First-principles data

[r²SCAN] AlB2-type NbB2 (space group P6/mmm), spin-orbit: if heavy: phonon-limited resistivity at 300 K along the best direction in r2SCAN, with any correction for spin-orbit coupling = 9.86 μΩ cm, ratio of the highest to the lowest resistivity by direction in r2SCAN, with any correction for spin-orbit coupling = 1.01, phonon-limited resistivity at 77 K by Ziman's formula = 0.95 μΩ cm, rise of the phonon-limited resistivity with temperature at 300 K in r2SCAN, with any correction for spin-orbit coupling = 0.437 % per K, Drude lifetime of the electrons at 300 K in r2SCAN, with any correction for spin-orbit coupling = 6.6 fs, plasma energy in r2SCAN, with any correction for spin-orbit coupling = 8.66 eV
[r²SCAN] Ca3YPd4 intermetallic (space group Im-3m), spin-orbit: if heavy: phonon-limited resistivity at 300 K along the best direction in r2SCAN, with any correction for spin-orbit coupling = 8.45 μΩ cm, ratio of the highest to the lowest resistivity by direction in r2SCAN, with any correction for spin-orbit coupling = 1.00, phonon-limited resistivity at 77 K by Ziman's formula in r2SCAN, with any correction for spin-orbit coupling = 1.79 μΩ cm, rise of the phonon-limited resistivity with temperature at 300 K in r2SCAN, with any correction for spin-orbit coupling = 0.344 % per K, Drude lifetime of the electrons at 300 K = 26.2 fs, plasma energy in r2SCAN = 4.70 eV
[r²SCAN] ruthenium silicide Ru4Si3 (space group I4/mmm), spin-orbit: if heavy: phonon-limited resistivity at 300 K along the best direction in r2SCAN, with any correction for spin-orbit coupling = 16.58 μΩ cm, ratio of the highest to the lowest resistivity by direction in r2SCAN, with any correction for spin-orbit coupling = 4.58, phonon-limited resistivity at 77 K by Ziman's formula in r2SCAN, with any correction for spin-orbit coupling = 3.29 μΩ cm, rise of the phonon-limited resistivity with temperature at 300 K in r2SCAN, with any correction for spin-orbit coupling = 0.369 % per K, Drude lifetime of the electrons at 300 K in r2SCAN, with any correction for spin-orbit coupling = 7.3 fs, plasma energy in r2SCAN, with any correction for spin-orbit coupling = 5.47 eV
[r²SCAN] ScTiRu2 (space group Fm-3m), spin-orbit: if heavy: phonon-limited resistivity at 300 K along the best direction in r2SCAN, with any correction for spin-orbit coupling = 5.88 μΩ cm, ratio of the highest to the lowest resistivity by direction in r2SCAN, with any correction for spin-orbit coupling = 1.00, phonon-limited resistivity at 77 K by Ziman's formula in r2SCAN, with any correction for spin-orbit coupling = 0.73 μΩ cm, rise of the phonon-limited resistivity with temperature at 300 K in r2SCAN, with any correction for spin-orbit coupling = 0.378 % per K, Drude lifetime of the electrons at 300 K in r2SCAN, with any correction for spin-orbit coupling = 21.4 fs, plasma energy in r2SCAN, with any correction for spin-orbit coupling = 6.23 eV